Simulation summary

With B3LYP-D4/C-PCM with no outer waters, we obtain for [Co(C<sub>2</sub>H<sub>8</sub>N<sub>2</sub>)<sub>2</sub>(H<sub>2</sub>O)<sub>2</sub>]³⁺(aq) (octahedral, singlet, ligand bound by 4 amine N; ligand, in any protonation state: ethylenediamine) a shortest bond length from Co to the ligand's amine N of 1.937 Å, a longest bond length from Co to the ligand's amine N of 1.970 Å and a bond length from Co to water of 1.982 Å.